Al3Ba2InO8 in #143, lattice fixed to that of Ba2Al3GaO8 / OFR2 / computed direct gap E_g,dir 3.045 eV
AlF6K3 in #148 / r2SCAN / formation energy -3.45 eV per atom; vs expt.: AlF6K3 (tetragonal, I41/a): formation enthalpy -3326.3 kJ/mol, or -3.4475 eV/atom (298 K)
BaCoO6PbU in #129 / PBEsol+U (remark: doubtful) / net magnetic moment μ 0.30 μB/atom
Ag5Al3 in #156 / r2SCAN / bulk modulus K 102 GPa